Ca$_{3}$W$_{2}$N$_{6}$ (calcium tungsten nitride) in I4/mmm; DFT (r2SCAN); formation energy -1.13 eV per atom